Simulation summary

Crystal  Space group  Theory  Remark  Volume [Å³ per atom]
PbBrI  P-62m  r²SCAN  -  32.7
HfZrTi2Nb4Ge4  Amm2  GGA-PBEsol  -  17.3
AlIn4GaP4As2  Cm  GFN1-xTB (tight binding)  -  24.8
Ir8Rh2Co  C2/m  GGA-PBEsol  -  13.6
Cs2MgCdAs2  P-4m2  r²SCAN  -  31.5
La4AgZn2Al  R-3m  GGA-PBEsol  -  25.8
CrMn2Ga  P4/mmm  GGA-PBEsol  doubtful  11.4
ScUCo3Ge  P6_3mc  SevenNet-0 (machine-learned potential)  -  14.6
RuRh2Pt  I4/mmm  r²SCAN  -  14.0
IrSbTe  Pca2_1  r²SCAN  -  22.3
Zn2Hg2SeTe3  Cm  r²SCAN  -  30.4
Sc5MoN6  C2/m  r²SCAN  -  11.0